Computed values

| formula | symmetry | system | theory | remark | result |
|---|---|---|---|---|---|
| CsRb$_{5}$Au$_{2}$Br$_{4}$ | C2/m, #12 | (001) plane strained biaxially by -0.5% | r²SCAN+D4 | - | E$_{strain}$ 0.099 meV per atom; avg. in-plane stress (+ = tension) -0.075 GPa |
| Al4P3Sb | Amm2 | -2.4% uniaxial strain along [100] | r2SCAN | - | E$_{strain}$ 5.162 meV per atom; stress along the uniaxial loading direction (positive for tension) -3.081 GPa |
| 2H-WS$_{2}$ | P6$_{3}$/mmc, #194 | +0.75% uniaxial deformation along [11$\bar{2}$0] | LDA | - | E$_{strain}$ 0.674 meV per atom; stress along the uniaxial loading direction (positive for tension) 1.822 GPa |
| Ti$_{2}$AlN MAX phase | - | strained +2.25% in shear between [0001] and [11$\bar{2}$0] | PET-OMAD-S (machine-learned potential) | - | E$_{strain}$ 2.148 meV per atom; τ 2.397 GPa |
| AcZn$_{2}$PN$_{4}$ | I$\bar{4}$2m, #121 | (100) plane strained biaxially by +2.25% | r²SCAN+rVV10 | - | E$_{strain}$ 8.785 meV per atom; avg. in-plane stress (+ = tension) 4.840 GPa |
| Mg$_{3}$SnS$_{4}$ | P4/mmm, #123 | strained +1.8% in shear between [100] and [001] | CHGNet 0.3.0 (machine-learned potential) | - | E$_{strain}$ -0.005 meV per atom; τ 0.098 GPa |
| Ga3AlN4 | P-43m | +1.6% biaxial strain in the (001) plane | GFN1-xTB (tight binding) | - | E$_{strain}$ 2.956 meV per atom; avg. in-plane stress (+ = tension) 2.270 GPa |
| NaAgGa$_{2}$Te$_{4}$ | I$\bar{4}$, #82 | (001) plane strained biaxially by -2.25% | PBEsol | - | E$_{strain}$ 3.215 meV per atom; avg. in-plane stress (+ = tension) -0.742 GPa |
| NaLa$_{2}$TaO$_{6}$ | P2$_{1}$/c, #14 | +1% uniaxial deformation along [100] | PET-MAD-S 1.6 (machine-learned potential) | - | E$_{strain}$ 0.617 meV per atom; stress along the uniaxial loading direction (positive for tension) 1.458 GPa |
| MgGeO$_{3}$ ilmenite | - | -2% uniaxial deformation along [0001] | r²SCAN+D3(BJ) | - | E$_{strain}$ 3.521 meV per atom; stress along the uniaxial loading direction (positive for tension) -5.879 GPa |
| CaGe$_{3}$S$_{4}$ | Pm, #6 | (010) plane strained biaxially by +2.4% | LDA | doubtful: the cells may differ in a second way, such as a distortion that only some of them made, so their differences needn't come from the stated change | E$_{strain}$ 0.975 meV per atom |
| CaPb2SnTe4 | P2/m | +1.2% uniaxial strain along [001] | optPBE-vdW | - | E$_{strain}$ 0.657 meV per atom; stress along the uniaxial loading direction (positive for tension) 0.513 GPa |